Calculated properties

According to r2SCAN meta-GGA, SnGeCSi$_{5}$ [P222, #16] has a density of states within about 0.2 eV of the Fermi energy of 0.097 states/eV per atom.
At the TASK level, Ni3Si [Fm-3m] shows a density of states within about 0.2 eV of the Fermi energy of 0.599 states/eV per atom and a ⟨v$_{F}$⟩ of 5.021 10⁵ m/s.